Simulation summary

crystal & case & theory & remark & mean ICOHP in the starting surface of the gallium–nitrogen back bonds that remain intact, surface Ga subsequently bonded to 2 added F [eV] & ⟨ICOHP⟩ of intact Ga–N backbonds, after modification, surface Ga with 2 added F [eV] \\
\hline
(10$\bar{1}$0) surface of GaN, capped with one NH$_{2}$ per top-layer Ga and one H per top-layer N, after uptake of 4.1 HF per nm² & 0.99 nm² surface cell & r²SCAN+rVV10 & from a provisional projection & -5.46 & -5.14 \\